Calculated properties

crystal; space group; method; Hill-averaged shear modulus GH [GPa]; VRH Young's modulus [GPa]; elastic stiffness constant C11 [GPa]; elastic stiffness constant C12 [GPa]; elastic stiffness constant C13 [GPa]; elastic stiffness constant C33 [GPa]
Sn₃P₄; P6₃/m; DFT (PBEsol); 12.47; 33.98; 55.26; 37.00; 26.52; 81.36
InCrCN; P4/mmm; SevenNet-0 (machine-learned potential); 65.23; 176.2; 295.6; 130.5; 131.2; 406.8